First-principles data

At the r2SCAN level, silver cadmium indium sulfide (Ag2CdIn2S5) [P21] shows a formation energy of the most stable exchange antisite pair of 0.12 eV.
According to r2SCAN, Ag2GeS3 [Cmc21] has a formation energy of the most stable exchange antisite pair of 2.39 eV.
According to r2SCAN+rVV10, sodium tantalum telluride (NaTaTe2) [P31m] has a formation energy of the most stable exchange antisite pair of 3.60 eV.
According to r2SCAN, silver cadmium gallium sulfide (Ag2CdGa2S5) [P21] has a formation energy of the most stable exchange antisite pair of 0.11 eV.
At the r2SCAN level, Heusler Co2HfSn [Fm-3m] shows a formation energy of the most stable exchange antisite pair of 2.53 eV.
According to r2SCAN, lanthanum platinum antimonide (LaPtSb) [F-43m] has a formation energy of the most stable exchange antisite pair of 4.51 eV.